Relaxed structures from a DFT study of S on P's site at the In core of the 90° Shockley partial in InP (F-43m)

They can include metastable forms and reference structures, such as a clean host or a free molecule. Learned potentials proposed many of the starting structures, and made any amorphous part.

The defect in the dipole's cell (In288P287S, net moment 1 μB), relaxed in r2SCAN:
576
Lattice="20.4103 -20.5032 0.021 22.9027 20.5032 -0.0398 0 0 16.707" pbc="T T T"
In 23.606 -16.644 0.022
P 16.279 -14.091 0.013
In 18.696 -13.237 0.011
P 11.417 -10.665 0.025
P 18.675 -10.676 0.006
P 21.138 -7.262 0.002
P 28.302 -7.268 -0.003
In 8.954 -6.381 0.023
In 23.548 -6.398 -0.002
In 30.703 -6.432 0.016
P 30.777 -3.872 0
P 37.69 -3.926 -0.004
P 8.862 -3.81 0.043
In 3.967 -2.985 0.025
In 18.935 -2.985 -0.004
In 1.121 0.432 0.01
P 36.877 2.935 -0.003
P 22.072 2.991 -0.014
In 17.376 3.9 -0.008
In 24.492 3.865 -0.017
In 39.287 3.851 -0.022
P 17.44 6.442 0
P 24.6 6.422 -0.009
P 31.883 6.361 0.035
In 19.832 7.283 -0.008
In 27.022 7.265 -0.003
In 34.306 7.25 -0.004
P 12.648 9.788 -0.019
P 19.842 9.833 0
P 27.054 9.829 -0.007
In 15.042 10.628 0.025
In 22.238 10.693 -0.011
In 29.473 10.682 0.007
P 22.186 13.251 -0.015
P 29.441 13.251 -0.011
In 17.389 14.031 -0.007
In 24.589 14.103 -0.017
P 24.462 16.662 -0.033
In 19.635 17.495 -0.029
P 3.565 -0.442 0.076
In 8.237 0.434 0.112
In 31.874 3.776 0.102
P 15.005 13.173 0.078
In 14.548 0.591 0.189
In 33.177 -3.072 0.262
P 33.927 -0.617 0.875
In 12.06 0.595 1.464
P 36.002 -0.617 1.767
P 12.759 -3.722 1.938
In 12.677 -6.304 2.034
P 30.041 -0.495 1.994
In 25.386 0.445 1.989
In 40.853 0.445 2.049
P 11.419 3.033 2.013
In 6.75 3.897 2.037
In 13.785 3.942 2.046
In 9.067 7.284 2.029
P 22.856 20.058 2.048
P 17.623 -17.508 2.097
In 20.028 -16.647 2.101
P 19.912 -14.093 2.095
P 27.086 -14.064 2.063
In 15.027 -13.268 2.102
In 22.315 -13.236 2.094
P 15.036 -10.686 2.097
P 22.286 -10.681 2.088
P 29.45 -10.68 2.073
In 31.861 -9.897 2.084
In 10.215 -9.766 2.119
In 17.463 -9.824 2.097
In 24.686 -9.82 2.086
P 31.847 -7.362 2.086
P 17.518 -7.257 2.101
P 24.722 -7.267 2.084
P 10.234 -7.175 2.11
In 19.945 -6.403 2.092
In 27.122 -6.42 2.081
P 27.227 -3.864 2.071
P 5.221 -3.824 2.119
P 20.1 -3.843 2.096
In 36.516 -3.125 2.101
In 22.525 -2.967 2.078
In 29.624 -3.034 2.084
In 15.289 -2.927 2.059
P 15.901 -0.438 2.114
P 22.942 -0.427 2.057
In 18.277 0.428 2.104
P 4.387 2.985 2.078
P 18.505 2.983 2.08
P 25.709 2.993 2.059
In 35.543 3.714 2.086
In 28.168 3.821 2.067
In 20.9 3.855 2.08
P 35.507 6.317 2.071
P 21.004 6.411 2.082
P 28.244 6.392 2.079
P 13.839 6.473 2.078
In 30.678 7.238 2.128
In 16.246 7.264 2.089
In 23.406 7.278 2.082
P 16.245 9.807 2.109
P 23.436 9.838 2.081
P 30.706 9.824 2.095
In 18.635 10.664 2.089
In 25.846 10.693 2.082
P 18.585 13.216 2.09
P 25.811 13.256 2.075
In 20.97 14.086 2.076
In 28.225 14.116 2.085
P 20.839 16.641 2.059
In 23.224 17.509 2.055
In 34.228 -6.532 2.212
In 7.638 -2.929 2.168
In 4.778 0.448 2.155
P 33.035 2.879 2.238
P 7.222 -0.389 2.268
P 34.167 -3.999 2.382
In 32.359 0.398 2.632
P 12.317 -0.42 3.854
In 28.832 0.425 4.033
In 37.104 0.421 3.995
In 11.647 -2.884 4.095
P 26.443 -0.438 4.128
P 39.591 -0.438 4.076
P 14.921 2.973 4.117
P 7.875 3.101 4.141
In 39.283 3.838 4.139
In 10.265 3.94 4.114
P 10.258 6.479 4.117
P 24.436 16.645 4.148
In 19.641 17.527 4.139
P 21.224 -17.518 4.187
In 23.618 -16.653 4.193
P 16.276 -14.103 4.184
P 23.506 -14.102 4.18
In 25.901 -13.251 4.171
In 18.693 -13.246 4.182
P 11.421 -10.679 4.198
P 18.677 -10.685 4.179
P 25.856 -10.701 4.171
In 28.253 -9.869 4.166
In 13.834 -9.77 4.176
In 21.09 -9.828 4.176
P 21.141 -7.271 4.174
P 28.251 -7.33 4.17
P 13.862 -7.183 4.156
In 30.664 -6.588 4.179
In 16.313 -6.366 4.184
In 23.546 -6.402 4.169
In 9.029 -6.243 4.202
P 30.643 -4.068 4.155
P 37.705 -3.901 4.202
P 16.432 -3.802 4.191
P 23.687 -3.847 4.164
P 9.069 -3.633 4.211
In 3.932 -2.994 4.196
In 18.901 -2.965 4.178
In 26.094 -2.985 4.157
P 3.536 -0.45 4.183
P 19.356 -0.433 4.232
In 1.131 0.435 4.162
In 14.715 0.402 4.194
In 21.788 0.437 4.174
P 29.359 2.947 4.178
P 22.086 2.988 4.162
P 36.851 2.969 4.158
In 17.312 3.832 4.16
In 24.506 3.855 4.151
P 17.408 6.39 4.176
P 24.616 6.419 4.162
P 31.879 6.352 4.238
In 34.309 7.233 4.165
In 12.656 7.291 4.166
In 19.803 7.25 4.169
In 27.036 7.277 4.163
P 12.642 9.827 4.17
P 19.827 9.806 4.173
P 27.08 9.848 4.164
In 15.052 10.617 4.205
In 22.222 10.676 4.169
In 29.502 10.727 4.176
P 22.172 13.234 4.164
P 29.51 13.312 4.164
In 17.392 14.05 4.184
In 24.573 14.089 4.161
In 31.857 3.768 4.322
P 15.026 13.154 4.254
In 8.363 0.588 4.398
In 32.933 -3.117 4.462
P 32.251 -0.635 5.104
In 10.851 0.588 5.657
P 30.173 -0.635 5.944
P 36.132 -0.492 6.146
In 29.585 -3.127 6.231
In 40.827 0.432 6.164
In 25.356 0.459 6.244
P 11.432 3.037 6.175
In 20.891 3.84 6.246
In 13.824 3.86 6.221
In 28.134 3.852 6.24
P 13.836 6.414 6.236
In 9.067 7.28 6.217
In 23.404 7.265 6.249
P 25.802 13.239 6.245
In 28.214 14.1 6.243
P 20.834 16.651 6.232
In 23.219 17.521 6.234
P 22.86 20.071 6.208
P 17.599 -17.517 6.271
In 20.011 -16.659 6.273
P 19.901 -14.101 6.273
P 27.084 -14.066 6.272
In 15.069 -13.225 6.273
In 22.307 -13.246 6.269
P 15.053 -10.655 6.26
P 22.277 -10.689 6.267
P 29.451 -10.68 6.257
In 31.856 -9.874 6.283
In 10.217 -9.77 6.285
In 17.478 -9.814 6.266
In 24.677 -9.829 6.256
P 17.53 -7.254 6.258
P 24.708 -7.277 6.26
P 31.846 -7.337 6.292
P 10.233 -7.181 6.283
In 19.955 -6.403 6.261
In 27.111 -6.449 6.261
In 12.673 -6.301 6.267
P 27.19 -3.898 6.257
P 5.202 -3.849 6.268
P 20.106 -3.848 6.254
P 12.743 -3.715 6.274
In 22.53 -2.976 6.255
In 36.504 -3.037 6.273
In 7.61 -2.924 6.272
In 15.251 -2.912 6.301
P 6.987 -0.436 6.324
P 22.948 -0.437 6.259
In 4.62 0.428 6.304
In 18.12 0.433 6.307
P 4.379 2.984 6.261
P 18.483 2.978 6.253
P 25.691 3.004 6.25
In 35.634 3.84 6.282
In 6.751 3.889 6.256
P 20.999 6.401 6.255
P 28.234 6.415 6.26
P 35.555 6.405 6.258
In 16.232 7.247 6.266
In 30.666 7.262 6.304
P 16.242 9.794 6.291
P 23.433 9.825 6.254
P 30.702 9.839 6.27
In 18.634 10.65 6.262
In 25.844 10.678 6.252
P 18.591 13.201 6.263
In 20.969 14.093 6.25
In 34.238 -6.522 6.357
P 15.657 -0.376 6.416
P 33.217 2.938 6.418
P 34.188 -3.983 6.465
In 33.826 0.449 6.813
P 10.571 -0.438 8.031
In 29.126 0.431 8.178
In 37.354 0.396 8.194
In 25.892 -13.199 8.343
P 25.873 -10.653 8.347
In 28.278 -9.819 8.342
P 13.895 -7.228 8.332
P 16.487 -3.842 8.345
P 23.694 -3.839 8.346
In 18.933 -2.985 8.349
In 26.102 -2.959 8.338
In 11.274 -2.904 8.263
P 19.359 -0.451 8.345
P 39.751 -0.451 8.296
P 26.634 -0.432 8.259
In 21.765 0.442 8.328
P 7.933 2.982 8.321
P 22.071 2.99 8.34
P 29.393 2.975 8.306
P 15.001 3.108 8.334
In 39.286 3.85 8.332
In 10.293 3.899 8.271
In 17.379 3.902 8.346
In 24.491 3.863 8.337
P 10.255 6.443 8.297
P 24.6 6.42 8.345
In 12.658 7.253 8.322
In 19.833 7.283 8.346
P 12.649 9.792 8.334
P 27.053 9.826 8.347
In 22.236 10.692 8.342
P 22.183 13.249 8.339
P 29.441 13.245 8.339
In 17.389 14.032 8.347
In 24.585 14.101 8.333
P 24.455 16.658 8.319
In 19.634 17.496 8.326
P 21.215 -17.519 8.363
In 23.605 -16.65 8.358
P 16.279 -14.092 8.366
P 23.509 -14.094 8.357
In 18.697 -13.238 8.364
P 11.417 -10.665 8.38
P 18.675 -10.676 8.36
In 13.843 -9.8 8.356
In 21.089 -9.821 8.356
P 21.138 -7.262 8.355
P 28.302 -7.268 8.35
In 8.95 -6.371 8.371
In 16.337 -6.396 8.351
In 23.548 -6.399 8.351
In 30.703 -6.433 8.369
P 30.777 -3.873 8.354
P 37.69 -3.925 8.351
P 8.855 -3.814 8.37
In 3.959 -2.982 8.359
P 3.535 -0.443 8.426
In 1.111 0.432 8.364
In 8.187 0.411 8.392
P 36.877 2.935 8.352
P 17.442 6.444 8.354
P 31.883 6.361 8.39
In 27.022 7.262 8.351
In 34.306 7.25 8.35
P 19.841 9.833 8.353
In 15.044 10.63 8.379
In 29.473 10.68 8.36
P 15.006 13.175 8.431
In 14.553 0.597 8.548
In 31.874 3.776 8.456
In 33.176 -3.071 8.616
P 33.926 -0.617 9.228
In 12.06 0.603 9.805
P 36.002 -0.615 10.126
P 12.756 -3.716 10.284
P 30.04 -0.495 10.349
In 25.386 0.445 10.342
P 19.912 -14.093 10.45
P 27.084 -14.056 10.417
In 22.315 -13.236 10.443
P 15.037 -10.686 10.45
P 22.286 -10.681 10.441
P 29.451 -10.679 10.427
In 31.862 -9.896 10.437
In 17.463 -9.824 10.45
In 24.685 -9.819 10.439
P 31.848 -7.361 10.44
P 24.722 -7.266 10.437
In 19.946 -6.403 10.445
In 27.122 -6.42 10.434
In 12.677 -6.297 10.387
P 27.227 -3.864 10.425
P 20.1 -3.843 10.449
In 22.526 -2.967 10.431
In 29.624 -3.034 10.437
In 15.288 -2.929 10.411
P 22.943 -0.427 10.41
In 40.853 0.445 10.41
P 4.388 2.989 10.421
P 11.422 3.041 10.363
P 18.506 2.983 10.434
P 25.71 2.993 10.413
In 35.544 3.714 10.441
In 28.168 3.821 10.421
In 6.751 3.906 10.374
In 13.787 3.946 10.397
In 20.901 3.855 10.434
P 35.507 6.317 10.425
P 21.005 6.412 10.436
P 28.244 6.392 10.433
P 13.841 6.477 10.43
In 9.067 7.286 10.377
In 16.248 7.266 10.442
In 23.406 7.279 10.435
P 23.436 9.839 10.434
P 30.706 9.825 10.45
In 18.636 10.666 10.443
In 25.847 10.694 10.434
P 18.585 13.217 10.444
P 25.811 13.257 10.426
In 20.97 14.087 10.429
In 28.226 14.118 10.429
P 20.84 16.642 10.414
In 23.224 17.51 10.406
P 22.857 20.058 10.412
P 17.622 -17.508 10.452
In 20.028 -16.647 10.452
In 15.027 -13.268 10.456
In 10.215 -9.763 10.473
P 17.519 -7.257 10.453
P 10.234 -7.17 10.459
P 5.221 -3.823 10.457
In 36.517 -3.123 10.456
In 7.637 -2.924 10.482
P 15.902 -0.441 10.473
In 18.277 0.427 10.461
In 4.779 0.452 10.473
In 30.679 7.239 10.482
P 16.246 9.809 10.463
In 34.228 -6.531 10.565
P 7.223 -0.386 10.614
P 33.035 2.879 10.592
P 34.168 -3.998 10.736
In 32.359 0.398 10.986
P 12.305 -0.404 12.21
In 37.106 0.421 12.349
In 11.666 -2.874 12.445
P 39.591 -0.439 12.435
In 28.832 0.425 12.387
P 21.228 -17.518 12.541
In 23.617 -16.647 12.528
P 16.276 -14.103 12.538
P 23.506 -14.098 12.534
In 18.694 -13.245 12.535
In 25.9 -13.245 12.521
P 18.678 -10.685 12.533
P 25.856 -10.697 12.526
In 28.253 -9.868 12.519
In 13.835 -9.77 12.528
In 21.09 -9.828 12.529
P 21.141 -7.271 12.527
P 28.251 -7.329 12.524
P 13.863 -7.183 12.507
In 30.664 -6.588 12.533
In 16.315 -6.367 12.537
In 23.547 -6.401 12.523
In 9.032 -6.243 12.55
P 30.643 -4.067 12.509
P 16.434 -3.803 12.543
P 23.687 -3.846 12.517
P 9.074 -3.615 12.542
In 3.941 -2.995 12.529
In 18.903 -2.965 12.531
In 26.094 -2.984 12.511
P 3.567 -0.446 12.531
P 26.443 -0.438 12.481
In 1.141 0.436 12.517
In 14.713 0.408 12.545
In 21.791 0.438 12.528
P 29.359 2.947 12.532
P 14.922 2.976 12.47
P 22.087 2.989 12.516
P 36.853 2.97 12.512
P 7.865 3.091 12.485
In 17.314 3.834 12.513
In 39.284 3.838 12.493
In 10.261 3.941 12.457
In 24.507 3.857 12.505
P 17.408 6.391 12.53
P 24.617 6.421 12.516
P 10.253 6.477 12.469
In 34.309 7.234 12.519
In 12.654 7.288 12.518
In 19.805 7.252 12.523
In 27.038 7.28 12.517
P 12.641 9.824 12.523
P 19.829 9.808 12.527
P 27.081 9.852 12.518
In 22.224 10.679 12.523
In 29.503 10.731 12.529
P 22.176 13.237 12.518
P 29.511 13.319 12.513
In 17.392 14.049 12.538
In 24.577 14.093 12.511
P 24.443 16.651 12.5
In 19.642 17.527 12.494
P 11.421 -10.677 12.551
P 37.706 -3.901 12.556
P 19.359 -0.434 12.587
P 31.879 6.353 12.592
In 15.051 10.616 12.559
P 15.026 13.153 12.608
In 8.42 0.584 12.683
In 31.857 3.768 12.676
In 32.933 -3.117 12.815
P 32.251 -0.635 13.458
In 10.869 0.59 14.037
P 30.173 -0.635 14.298
P 36.131 -0.493 14.497
In 40.833 0.433 14.518
P 11.422 3.041 14.526
P 17.603 -17.516 14.625
In 20.014 -16.657 14.627
P 19.901 -14.101 14.627
P 27.085 -14.061 14.625
In 15.069 -13.224 14.626
In 22.306 -13.245 14.623
P 15.053 -10.655 14.613
P 22.277 -10.688 14.621
P 29.452 -10.679 14.61
In 31.857 -9.874 14.637
In 10.218 -9.769 14.638
In 17.479 -9.815 14.619
In 24.676 -9.827 14.611
P 17.532 -7.255 14.611
P 24.708 -7.276 14.614
P 31.846 -7.337 14.645
P 10.233 -7.175 14.636
In 19.956 -6.403 14.615
In 27.111 -6.449 14.614
In 12.677 -6.305 14.619
P 27.191 -3.897 14.611
P 5.209 -3.822 14.621
P 20.107 -3.848 14.608
P 12.749 -3.717 14.624
In 29.585 -3.126 14.584
In 7.642 -3.027 14.623
In 22.531 -2.976 14.608
In 36.504 -3.037 14.626
P 22.949 -0.437 14.613
In 25.357 0.46 14.597
P 4.387 3.014 14.614
P 18.483 2.979 14.606
P 25.691 3.005 14.604
In 20.892 3.843 14.6
In 35.635 3.841 14.635
In 6.765 3.902 14.597
In 13.824 3.857 14.573
In 28.134 3.854 14.594
P 13.832 6.41 14.589
P 21.002 6.404 14.609
P 28.234 6.417 14.613
P 35.555 6.405 14.611
In 16.229 7.245 14.62
In 9.071 7.282 14.571
In 23.407 7.27 14.602
P 16.241 9.792 14.645
P 23.438 9.832 14.607
P 30.702 9.842 14.624
In 18.633 10.65 14.616
In 25.85 10.687 14.605
P 18.592 13.201 14.617
P 25.811 13.254 14.598
In 20.971 14.094 14.603
In 28.225 14.107 14.596
P 20.84 16.652 14.586
In 23.225 17.522 14.587
P 22.87 20.073 14.562
In 34.238 -6.523 14.711
In 15.261 -2.913 14.655
S 6.973 -0.453 14.717
In 18.123 0.435 14.659
In 4.56 0.475 14.657
In 30.667 7.264 14.657
P 34.188 -3.984 14.818
P 15.658 -0.375 14.765
P 33.217 2.938 14.772
In 33.827 0.45 15.166
P 10.567 -0.456 16.378
In 29.125 0.432 16.531
In 37.354 0.397 16.542
In 11.292 -2.929 16.623
P 39.75 -0.452 16.645
P 26.634 -0.432 16.613
In 10.294 3.896 16.632
P 21.219 -17.519 16.717
P 23.51 -14.091 16.711
In 25.894 -13.199 16.701
P 25.874 -10.653 16.701
In 13.844 -9.802 16.709
In 21.089 -9.821 16.71
In 28.278 -9.819 16.697
P 13.896 -7.23 16.684
In 16.338 -6.397 16.705
P 16.489 -3.843 16.7
P 23.694 -3.838 16.7
In 26.102 -2.959 16.692
P 19.361 -0.451 16.697
In 21.767 0.442 16.681
P 7.924 2.975 16.666
P 29.393 2.976 16.66
P 14.996 3.103 16.687
P 10.251 6.438 16.653
In 12.656 7.248 16.677
